Simulation summary

Q: What does r²SCAN on r²SCAN+rVV10 geometries give for a surface O atom (bonded to Hf, and to C of the adsorbate; 0.9 Å above the adsorbate-free surface's top heavy atom) beside intact adsorbed CO2 on hydroxylated monoclinic HfO₂(001) surface (7.6 bridging OH/nm²) (coverage 0.95 × 10¹⁴ cm⁻²) (remark: a bond of the surface opens)?
A: The initial-state Bader charge of O (no core hole) is -1.23 e and the Bader charge on O in the core-hole state, including the charge of the hole is -0.70 e.